Calculations on tetragonal Ti<sub>2</sub>InAl (P4/mmm) (under biaxial strain of +1.6% in the (100) plane, other dimensions fixed) with MACE-MPA-0 (machine-learned potential) yield an elastic strain energy of 6.982 meV/atom and a mean in-plane stress (negative in compression) of 3.812 GPa.